First-principles data

Q: What does BLYP give for Zr3N (space group R-3c) (-2.25% biaxial strain in the (0001) plane) (remark: without LO-TO splitting)?
A: The highest zone-center phonon is 467 cm⁻¹.

Q: What does DFT-PBE give for 2H-SiC (space group P63mc) (started as wurtzite)?
A: The shear modulus (Hill average) is 182.9 GPa, the Young's modulus (Hill average) is 427.2 GPa, the elastic constant C11 is 491.5 GPa, the elastic constant C12 is 103.1 GPa and the elastic constant C13 is 52.21 GPa.
In the lab, SiC (phase not stated) shows a shear modulus of 169 GPa (296 K, listed among synthetic fibers) and a Young's modulus of 400 GPa (whisker).